{"compound": "MgZnTe2", "space_group": "P-4m2", "system": "temperature: 300, mass of: Mg, mass: 9.0", "method": "Boltzmann equation in r²SCAN+rVV10, with Mg's mass set to 9", "average lattice thermal conductivity at room temperature (BTE, r2SCAN) with the atomic mass of one element changed [W m⁻¹ K⁻¹]": 11.17, "lattice thermal conductivity along the most conductive direction at room temperature (BTE, r2SCAN, atomic mass of one element changed) [W m⁻¹ K⁻¹]": 11.68, "lattice thermal conductivity along the least conductive direction at room temperature (BTE, r2SCAN, one element's atomic mass modified) [W m⁻¹ K⁻¹]": 10.15, "r2SCAN-BTE phonon thermal conductivity anisotropy factor (highest/lowest direction) at room temperature after changing the atomic mass of one element": 1.15, "κ_lat (avg., isotopically pure, 300 K, r2SCAN-BTE, mass of one element modified) [W m⁻¹ K⁻¹]": 11.60, "mean phonon Γ/ω at room temperature (r2SCAN BTE, atomic mass of one species altered) [%]": 0.98}
{"compound": "TaV3", "space_group": "Fm-3m", "system": "(331) surface", "method": "r2SCAN", "work function Φ [eV]": 4.02}
{"compound": "orthorhombic GaCdON", "space_group": "Pmn2_1, #31", "system": "temperature: 300", "method": "Boltzmann equation in r²SCAN", "κ_l,avg (300 K, phonon BTE, r2SCAN) [W m⁻¹ K⁻¹]": 22.91, "r2SCAN phonon thermal conductivity κ_ph in the direction of poorest heat conduction at room temperature [W m⁻¹ K⁻¹]": 16.9, "ratio of maximum to minimum directional lattice thermal conductivity at room temperature from the Boltzmann transport equation with the r2SCAN functional": 1.75, "average phonon linewidth-to-frequency ratio at room temperature from the Boltzmann transport equation with r2SCAN [%]": 0.84, "r2SCAN BTE coherent share of κ_lat at room temperature [%]": 0.37}
{"compound": "orthorhombic Ta4SiC2", "space_group": "Cmcm, #63", "method": "isotropic Eliashberg theory in r²SCAN", "T_c obtained from the isotropic Eliashberg equations with the r²SCAN functional [K]": 0.8}
{"compound": "hexagonal Ta7BiO19", "space_group": "P-6c2, #188", "method": "r²SCAN+rVV10", "calculated VBM–CBM gap [eV]": 3.58}
{"compound": "tetragonal SnGa2CdAs4", "space_group": "I-42m, #121", "method": "r²SCAN+rVV10", "density [g/cm³]": 5.54, "decomposition energy ΔE_d (compound minus competing phases) [meV per atom]": 24, "cohesive energy (E_coh) [eV/atom]": 3.17}
{"compound": "InAlAs2", "space_group": "R3m", "system": "temperature: 300, grain: 20, mass of: In, mass: 69.7", "method": "Boltzmann equation in the hybrid HSE06, with In's mass set to 69.7", "wave-like tunneling fraction of κ_L at room temperature from the HSE06 Boltzmann transport equation with one element's atomic mass altered [%]": 0.21, "HSE06-BTE ratio of four-phonon to total scattering for heat-conducting modes at room temperature, with the mass of one atomic species altered [%]": 11.7, "κ_L-weighted median phonon MFP at room temperature (HSE06 BTE, one element's atomic mass modified) [nm]": 216.2, "HSE06 phonon BTE thermal conductivity in the a direction at room temperature with a modified mass for one atomic species [W m⁻¹ K⁻¹]": 33.68, "lattice thermal conductivity along the b axis at room temperature from the Boltzmann transport equation in HSE06 with the atomic mass of one element changed [W m⁻¹ K⁻¹]": 33.68, "c-axis lattice thermal conductivity κ_l at room temperature from Boltzmann transport with the HSE06 hybrid functional and a modified mass for one element [W m⁻¹ K⁻¹]": 26.43}
{"compound": "orthorhombic Pt3Ta2S8", "space_group": "Pbam, #55", "method": "r²SCAN+rVV10", "density [g/cm³]": 7.76, "decomposition energy ΔE_d (compound minus competing phases) [meV per atom]": -17, "cohesive energy (E_coh) [eV/atom]": 5.45}
{"compound": "monoclinic NiKSbO4(1 0 0) surface", "space_group": "C2, #5", "method": "r²SCAN+U", "ionisation energy [eV]": 2.60}
{"compound": "Zn2SeS", "space_group": "R3m", "method": "Boltzmann equation in r²SCAN", "r2SCAN BTE coherent share of κ_lat at room temperature [%]": 0.71, "ratio of maximum to minimum directional lattice thermal conductivity at room temperature from the Boltzmann transport equation with the r2SCAN functional": 1.06, "smallest eigenvalue of the κ_L tensor at room temperature (r2SCAN-BTE) [W m⁻¹ K⁻¹]": 16.69, "average phonon linewidth-to-frequency ratio at room temperature from the Boltzmann transport equation with r2SCAN [%]": 1.51, "orientationally averaged κ_lat at room temperature from r2SCAN [W m⁻¹ K⁻¹]": 17.4}
{"compound": "TaCo5", "space_group": "Cmmm", "method": "r²SCAN+rVV10", "G [GPa]": 108, "Young's modulus (Y) [GPa]": 281}
{"compound": "trigonal TiScO", "space_group": "P-3m1, #164", "method": "r2SCAN", "average volume per atom [Å³/atom]": 13.6}